Computed values

Calculations on wurtzite GaN with Li on 8.33% of the cation sites and Ta on 8.33% of the cation sites (stress-free, one quasi-random Ga40Li4Ta4N48 cell) with r2SCAN+rVV10 yield a volume per cation of 23.16 Å^3, a c/a of 1.606 and a mean wurtzite internal parameter u of 0.3846. Calculations on t-ZrO2 (P42/nmc) (in-plane cell vectors of the polar phase's (011) plane scaled by -2% biaxial strain, own orientation of lowest energy) with r2SCAN+rVV10 yield a volume per cation of 33.10 Å^3 and a mean in-plane stress (tensile positive) of -4.5 GPa. With r2SCAN+rVV10, we obtain for layered hexagonal (held flat) ZnO with Mg on 66.7% of the cation sites (stress-free, one quasi-random Mg32Zn16O48 cell) a volume per cation of 22.03 Å^3 and a c/a of 1.225. Calculations on wurtzite Al0.75Sc0.25N:Si with 6.25% cation-site substitution and 2.08% of cation sites vacant for charge compensation ((0001) film, biaxial strain ε = +3%, one quasi-random cation arrangement in an Al32Sc12Si3N48 cell) with r2SCAN+rVV10 yield a volume per cation of 22.87 Å^3, a c/a of 1.458, a mean wurtzite internal parameter u of 0.4079 and a mean in-plane stress (tensile positive) of 9.1 GPa. Calculations on zincblende Al0.83Sc0.17N with 4.17% Y cation substitution (stress-free, Al38Sc8Y2N48 SQS supercell, one configuration) with r2SCAN+rVV10 yield a volume per cation of 22.55 Å^3. Calculations on polar orthorhombic (Pca21) ZrO2 with Al on 6.25% of the cation sites, Ce on 3.12% of the cation sites and compensating vacancies on 1.56% of the O sites (stress-free, one quasi-random Zr29Al2CeO63 cell, uniform polarization reversal with oxygen crossing the cation planes, through Pbcm) with r2SCAN+rVV10 yield a V_TS per cation of 32.74 Å^3 and a calculated band-gap energy (at the transition state) of 2.00 eV. Calculations on polar orthorhombic (Pca21) ZrO2 with Ti on 6.25% of the cation sites ((001) film at -3% biaxial strain, one quasi-random Zr30Ti2O64 cell, uniform polarization reversal with oxygen crossing the cation planes, through Pbcm) with r2SCAN+rVV10 yield a V_TS per cation of 32.18 Å^3 and a calculated band-gap energy (at the transition state) of 3.53 eV. With r2SCAN+rVV10, we obtain for Lu,Ta-codoped polar orthorhombic ZrO2 (Pca2₁) with 6.25% Lu and 6.25% Ta on the cation sites (no applied stress, one quasirandom Zr28Lu2Ta2O64 supercell, single-domain homogeneous reversal, Pbcm-mediated, O crossing from one side of the cation planes to the other) a V_TS per cation of 33.06 Å^3 and a calculated band-gap energy (at the transition state) of 4.18 eV. With r2SCAN+rVV10, we obtain for rs-AlN with 16.7 cation% Zn and 16.7 cation% Ti (stress-free, Al32Zn8Ti8N48 SQS supercell, one configuration) a volume per cation of 17.52 Å^3. With r2SCAN+rVV10, we obtain for Si-doped polar orthorhombic (Pca2_1) Hf0.5Zr0.5O2 with Si on 3.12% of the cation sites and uncompensated vacancies on 1.56% of the O sites (zero stress, single Zr16Hf15SiO63 SQS cell, homogeneous polarization switching with polar and spacer layers interchanged) (remark: the band's highest image may be no saddle) a V_TS per cation of 35.83 Å^3 and a calculated band-gap energy (at the transition state) of 1.76 eV. With r2SCAN+rVV10, we obtain for monoclinic (P21/c) HfO2 with Sr on 3.12% of the cation sites and compensating vacancies on 1.56% of the O sites (clamped to the polar phase's (111) plane at 0% biaxial strain, in its own lowest orientation, one quasi-random Hf31SrO63 cell) (remark: the monoclinic phase is strongly distorted) a volume per cation of 35.10 Å^3 and a mean in-plane stress (tensile positive) of 2.1 GPa. With r2SCAN+rVV10, we obtain for polar orthorhombic HfO2 (Pca2₁) with N on 3.12% of anion sites, charge-compensated by vacancies on 1.56% of O sites (unclamped Hf32O61N2 supercell, homogeneous polarization inversion that interconverts the polar and nonpolar layers) (remark: another path to the same state is lower) a V_TS per cation of 35.26 Å^3 and a calculated band-gap energy (at the transition state) of 3.34 eV. Calculations on the tetragonal P42/nmc phase of Hf0.5Zr0.5O2 with La (3.12% of cation sites) and Y (3.12% of cation sites), charge-balanced by vacancies on 1.56% of the O sublattice (stress-free, Hf15Zr15LaYO63 SQS supercell, one configuration) with r2SCAN+rVV10 (remark: the tetragonal cell is distorted, and is tetragonal only on average) yield a volume per cation of 33.82 Å^3. Calculations on w-Al0.67Sc0.33N:Y with Y at 8.33% of cation sites (ε = +1% (biaxial), (0001) film, Al28Sc16Y4N48 SQS supercell, collective wurtzite-to-wurtzite inversion via the layered-hexagonal geometry) with r2SCAN+rVV10 yield a V_TS per cation of 22.11 Å^3, a c/a at the transition state of 1.346 and a calculated band-gap energy (at the transition state) of 1.46 eV. With r2SCAN+rVV10, we obtain for O-deficient, Zn-doped monoclinic Hf0.5Zr0.5O2 (P21/c), 3.12% of cation sites holding Zn and 1.56% of O sites empty for charge neutrality (Zr16Hf15ZnO63 SQS supercell, one configuration, matched to the polar phase's (001) plane at -2% biaxial strain, own lowest-energy orientation) a volume per cation of 33.63 Å^3 and a mean in-plane stress (tensile positive) of -9.5 GPa. With r2SCAN+rVV10, we obtain for AlN, layered hexagonal, buckling suppressed by constraint, Y dopant on 25% of cation sites (stress-free, Al36Y12N48 SQS supercell, one configuration) a volume per cation of 23.08 Å^3 and a c/a of 1.293.